DFT results

According to optB88-vdW, FeS4Ti2 (Fd-3m) (P = 2 GPa) has a V/N of 17.8 Å^3/atom. At the PET-OMat-S (machine-learned potential) level, In4PSb3 (R3m) (remark: without LO-TO splitting) shows a highest phonon wavenumber at q = 0 (without LO–TO splitting) of 279 cm-1.